Relaxed structures from a DFT study of Co at the Σ5 (310)[001] symmetric tilt grain boundary in fcc Ir

They can include metastable forms and reference structures, such as a clean host or a free molecule. Learned potentials proposed many of the starting structures, and made any amorphous part.

A bicrystal and its third vector (CoIr175, net moment 2.3 μB), relaxed in r2SCAN:
176
Lattice="7.69 6.0794 0.0072 -7.69 6.0794 0.0071 0.0001 0.0324 27.5229" pbc="T T T"
Ir -0.963 2.524 0.583
Ir 2.882 2.525 0.59
Ir -0.963 8.604 0.59
Ir 2.882 8.603 0.591
Ir -6.73 6.669 1.095
Ir -2.885 6.669 1.089
Ir 0.959 6.669 1.088
Ir 4.805 6.669 1.089
Ir -4.808 4.862 1.803
Ir -0.963 4.862 1.803
Ir 2.882 4.864 1.809
Ir -0.963 10.943 1.809
Ir -2.885 3.012 2.309
Ir 0.96 3.015 2.314
Ir -2.885 9.094 2.313
Ir 0.96 9.094 2.314
Ir -0.96 1.218 2.907
Ir -4.808 7.299 2.921
Ir -0.962 7.299 2.914
Ir 2.88 7.298 2.914
Ir -6.731 5.445 3.531
Ir -2.885 5.445 3.532
Ir 0.96 5.445 3.538
Ir 4.805 5.447 3.532
Ir -0.964 3.633 4.178
Ir 2.882 3.635 4.185
Ir -0.963 9.714 4.185
Ir 2.883 9.712 4.185
Ir 0.96 1.821 4.753
Ir -2.885 7.902 4.754
Ir 0.959 7.901 4.753
Ir 4.805 7.9 4.764
Ir -4.808 6.069 5.349
Ir -0.963 6.069 5.349
Ir 2.884 6.069 5.358
Ir 6.725 6.069 5.351
Ir -2.885 4.255 5.967
Ir 0.96 4.257 5.973
Ir 4.805 4.254 5.969
Ir 0.959 10.337 5.973
Ir -0.958 2.414 6.602
Ir 2.883 2.413 6.603
Ir -0.963 8.493 6.603
Ir 2.877 8.494 6.609
Ir -6.731 6.695 7.178
Ir -2.885 6.702 7.172
Ir 0.96 6.695 7.171
Ir 4.805 6.694 7.179
Ir -4.807 4.856 7.791
Ir -0.964 4.856 7.791
Ir 2.884 4.852 7.806
Ir -0.964 10.932 7.806
Ir -2.885 3.045 8.416
Ir 0.954 3.039 8.407
Ir -2.885 9.125 8.427
Ir 0.965 9.119 8.407
Ir -0.963 1.206 9.018
Ir -4.807 7.294 9.027
Ir -0.963 7.294 9.02
Ir 2.883 7.285 9.025
Ir -6.732 5.477 9.578
Ir -2.885 5.484 9.581
Ir 0.961 5.477 9.585
Ir 4.805 5.461 9.594
Ir -0.961 3.662 10.226
Ir 2.881 9.742 10.233
Ir 2.891 3.664 10.258
Ir -0.971 9.744 10.257
Ir 0.968 1.82 10.859
Ir -2.885 7.91 10.861
Ir 0.951 7.899 10.859
Ir 4.805 7.873 10.872
Ir 2.878 6.093 11.447
Ir 6.731 6.093 11.448
Ir -4.809 6.102 11.458
Ir -0.962 6.102 11.451
Ir -2.885 4.247 11.94
Co 4.805 4.245 11.902
Ir 0.968 4.25 11.951
Ir 0.952 10.329 11.951
Ir -0.969 2.438 12.69
Ir 2.892 2.446 12.693
Ir -0.973 8.527 12.692
Ir 2.889 8.517 12.697
Ir 4.805 6.506 13.152
Ir -6.727 6.598 13.177
Ir -2.885 6.595 13.164
Ir 0.957 6.599 13.17
Ir -2.885 3.622 14.343
Ir -2.885 9.741 14.272
Ir 0.957 3.615 14.353
Ir 0.963 9.694 14.353
Ir -4.808 5.549 14.84
Ir -0.962 5.549 14.84
Ir 2.875 5.544 14.835
Ir 6.735 5.544 14.827
Ir -2.885 7.373 15.543
Ir 4.805 7.354 15.538
Ir 0.96 1.276 15.557
Ir 0.959 7.355 15.557
Ir 2.893 3.131 16.046
Ir -0.973 9.21 16.046
Ir -0.965 3.124 16.057
Ir 2.884 9.204 16.064
Ir 4.805 4.921 16.649
Ir -2.885 4.927 16.661
Ir 0.96 4.922 16.67
Ir 0.96 11.001 16.67
Ir -4.804 6.78 17.29
Ir -0.966 6.78 17.283
Ir 2.884 6.774 17.282
Ir 6.725 6.774 17.282
Ir -2.885 2.507 17.921
Ir 0.964 2.509 17.93
Ir -2.885 8.589 17.928
Ir 0.956 8.588 17.93
Ir -4.807 4.319 18.495
Ir -0.963 4.319 18.495
Ir 2.884 4.319 18.498
Ir -0.964 10.399 18.497
Ir -6.729 6.153 19.111
Ir -2.885 6.154 19.105
Ir 0.959 6.153 19.104
Ir 4.805 6.152 19.1
Ir -0.961 1.884 19.711
Ir -4.807 7.965 19.727
Ir -0.963 7.965 19.72
Ir 2.881 7.964 19.718
Ir -2.885 3.728 20.342
Ir -2.885 9.808 20.349
Ir 0.96 3.729 20.35
Ir 0.959 9.808 20.35
Ir -4.808 5.522 20.911
Ir -0.963 5.522 20.911
Ir 2.882 5.523 20.917
Ir 6.728 5.523 20.91
Ir 0.961 1.287 21.547
Ir -2.885 7.366 21.548
Ir 0.959 7.366 21.547
Ir 4.805 7.365 21.544
Ir -0.962 3.098 22.156
Ir 2.883 3.099 22.164
Ir -0.963 9.178 22.164
Ir 2.882 9.178 22.163
Ir -2.885 4.929 22.76
Ir 0.96 4.93 22.768
Ir 4.805 4.93 22.76
Ir 0.959 11.009 22.768
Ir -4.808 6.743 23.343
Ir -0.963 6.743 23.336
Ir 2.882 6.743 23.334
Ir 6.727 6.743 23.334
Ir -2.885 2.473 23.975
Ir 0.959 2.473 23.984
Ir -2.885 8.553 23.984
Ir 0.96 8.553 23.984
Ir -4.808 4.327 24.599
Ir -0.962 4.327 24.599
Ir 2.882 4.327 24.607
Ir -0.963 10.407 24.607
Ir -6.73 6.122 25.2
Ir -2.885 6.122 25.201
Ir 0.96 6.122 25.208
Ir 4.805 6.123 25.2
Ir -0.963 1.891 25.704
Ir -4.808 7.97 25.719
Ir -0.963 7.97 25.712
Ir 2.883 7.971 25.711
Ir -2.885 3.696 26.428
Ir 0.96 3.697 26.435
Ir -2.885 9.777 26.435
Ir 0.959 9.776 26.435
Ir -4.808 5.63 26.924
Ir -0.963 5.63 26.924
Ir 2.883 5.631 26.93
Ir 6.727 5.631 26.923
